Simulation summary

Calculations on an excess W atom dissolved in porous OSG (SiCOH) at two methyl groups per three Si (charge +1, Fermi level at mid-gap, mean over cells' lowest sites) with DD-PBE0 on r²SCAN geometries (remark: not checked against measurements; the glass is a bond-switching model; this method may prefer other sites) yield an incorporation energy relative to an isolated W atom of -2.13 eV.
With r²SCAN on HSE06 geometries, we obtain for a Tc-on-Al substitution (Tc_Al) in sapphire (aluminium oxide) (charge +1, spin 3/2, about C3 symmetry, nucleus: Al with 6 O at 1.82 to 2.01 Å, 2.86 Å from the atom with the most spin, mean of 3 alike) a ²⁷Al quadrupolar coupling constant of -2.47 MHz and a Voronoi atomic spin population ρ of 0.003 electrons.
With HSE06 (relaxed in HSE06), we obtain for interstitial H in amorphous In-Mg-Zn oxide (In:Mg:Zn = 3:1:2) (remark: a learned potential made the glass; not checked against measurements; the RPA puts such levels lower in energy; some of its traps are shallow in r2SCAN, and may ionise in a larger cell) a σ of ε(+1/-1) over sites of 0.28 eV and a standard deviation of the (+1/-1) charge transition level over sites, after any downhill hop in each charge state of 0.29 eV.
With RPBE//rev-vdW-DF2, we obtain for the reaction Al(N(CH3)2)(Me-amd)* → Al(N(CH3)2)* + Me-amd* on Al/Cu-terminated θ-CuAl2(101) (Me-amd: N,N'-dimethylacetamidinate) (remark: this method puts whole depositions too far uphill) a reaction energy at infinite separation of the adsorbed species of 0.62 eV.
With transition-state theory on r²SCAN+rVV10 with rev-vdW-DF2's prefactor, we obtain for a single Cl adatom on uncoated RuO2(110) (remark: this method missed its lab check on barriers; the slab's magnetism may be an artefact) a hop frequency per pathway in the easiest direction at 25 °C of 89 s⁻¹, a hop frequency per pathway in the easiest direction at 100 °C of 11000 s⁻¹, a hop frequency per pathway in the easiest direction at 250 °C of 2.9e+06 s⁻¹ and a hop frequency per pathway in the easiest direction at 400 °C of 6.2e+07 s⁻¹.
With PBE0-D3(BJ)//ωB97X-D3(BJ), we obtain for the gas-phase dissociative electron attachment e⁻ + NbCl5(NHMe2) → NbCl4(NHMe2) + Cl⁻ (remark: not checked against measurements) a thermochemical threshold at 0 K of -0.64 eV.
With RPBE//rev-vdW-DF2, we obtain for AlCpCl2 adsorbed on Al-terminated D023-ZrAl3(110) (remark: the same calculation in rev-vdW-DF2 missed its lab check on binding energies) a free energy of adsorption with harmonic vibrational contributions at 200 °C and 10 Pa of 0.28 eV, a free energy of adsorption with harmonic vibrational contributions at 300 °C and 10 Pa of 0.55 eV and a free energy of adsorption with harmonic vibrational contributions at 400 °C and 10 Pa of 0.82 eV.
With HSE06-D3(BJ)//r²SCAN+rVV10, we obtain for the ligand transfer F* + TiCl4 → Cl* + TiFCl3, which hands Cl to a top Al atom (originally bonded to 5 F) on amorphous AlF3 (1.39 nm² cell) (remark: r2SCAN+rVV10 missed its lab check on barriers; a lower path may exist; one site of one small amorphous model; the barrier may be largely the molecule's release from another site) a barrier height measured from the adsorbed state of 0.78 eV, a transition state energy with respect to the separated reactants of -0.08 eV, an E_a,rev (from the adsorbed products) of 0.81 eV and an overall activation barrier including product desorption (maximum energy increase from any state to a subsequent one) of 0.97 eV.
Calculations on the reaction Ga* + F* + Si(CH3)3(OCH3)(g) → Ga(OCH3)* + SiF(CH3)3(g) at the added Ga atom (originally bonded to 6 F) on GaF3(01-12) with a single extra GaF3 formula unit (2.01 nm² cell) with HSE06-D3(BJ)//r²SCAN+rVV10 (remark: not checked against measurements; a state may be metastable) yield an energy change on ligand uptake of -0.93 eV.
With r²SCAN+rVV10, we obtain for polar orthorhombic (Pca21) ZrO2 with N on 3.12% of the anion sites and F on 3.12% of the anion sites (stress-free, Zr32O60N2F2 cell, uniform polarization reversal with the polar and spacer layers swapping roles) a mean displacement of the anion sublattice relative to the cation sublattice of 0.558 angstrom and an effective charge of an anion over its travel of -1.95 e.
With RPBE//rev-vdW-DF2, we obtain for the reaction Ru(C2H5)Cp(CO)2* → Ru(C2H5)Cp(CO)* + CO* on Ru(10-15) precovered with 8.9 NH per nm² (1.69 nm² cell) an energy of the activated complex relative to the reactant in the gas phase of 1.60 eV.
With RPBE//rev-vdW-DF2, we obtain for the reaction SiClN(CH3)2* → N(CH3)2* + SiCl* on Co/Si-terminated CoSi2(110) a reaction barrier measured from the adsorbed reactant of 0.32 eV.